Computed values

We ran transition-state theory on HSE06-D3(BJ)//r2SCAN+rVV10 on bis(ethylcyclopentadienyl)ruthenium adsorbed on a full inhibitor layer of (tert-butyl)(dimethylamino)dimethylsilane (bound by SiMe2(tBu)(NMe2) + H* → SiC6H15* + C2H7N; 2.1 per nm²), less one molecule per cell, on a-SiO2 slab with 4.1 surface OH per nm² (10 Pa gas pressure, 1.45 nm² cell) (remark: not checked against measurements; one patch of a glass that a learned potential made; the slab has a lower form; with estimated vibrations) and found that its log10 of the equilibrium fractional coverage by the intact molecule, ignoring reactions (250 °C) is -5.7.
We ran transition-state theory on HSE06-D3(BJ)//r2SCAN+rVV10 on (cyclopentadienyl)tris(dimethylamido)hafnium adsorbed on bare amorphous HfO2 (1.19 nm² cell, gas at 10 Pa) (remark: not checked against measurements; crowded by its periodic images; one patch of a glass that a learned potential made) and found that its log10 of the equilibrium fractional coverage by the intact molecule, ignoring reactions (250 °C) is 0.0.
When trimethylaluminium adsorbed on a full inhibitor layer of butanethiol (bound by BuSH → C4H9S* + ½ H2; 6.1 per nm²) on bare W(110) (1.48 nm² cell, gas at 10 Pa) is calculated with transition-state theory on rev-vdW-DF2//r2SCAN+rVV10 (remark: not checked against measurements; with estimated vibrations), the log10 of the equilibrium fractional coverage by the intact molecule, ignoring reactions (250 °C) is -9.8.
We ran transition-state theory on r2SCAN+rVV10 on (cyclopentadienyl)tris(dimethylamido)zirconium adsorbed on a full inhibitor layer of aniline (bound by aniline → C6H6N* + ½ H2; 4.5 per nm²) on clean TiN(100) (10 Pa gas pressure, 1.78 nm² cell) (remark: not checked against measurements; its electronic state is in doubt; with estimated vibrations) and found that its log10 of the equilibrium fractional coverage by the intact molecule, ignoring reactions (250 °C) is -10.2.